{"compound": "monoclinic BaSF", "space_group": "C2/m, #12", "system": "(1 1 1) slab", "method": "DD-RSH-CAM, as a correction to r²SCAN", "ionisation energy by DD-RSH-CAM [eV]": 5.60, "electron affinity by DD-RSH-CAM [eV]": 0.69}